Computed values

Formula & Space group & System & Theory & Remark & Calculated maximum bandgap in the neighbourhood of the Fermi energy [eV] & Calculated energy gap between occupied and unoccupied states [eV] \\
\hline
tetragonal CuK₄CsO₂Se & P4/mmm & zinc substituting for copper, 1/4 substitution & optPBE-vdW & doubtful: the moment doesn't fit the electron count, so bands are partly filled on this k-mesh & 0.658 & 0.000 \\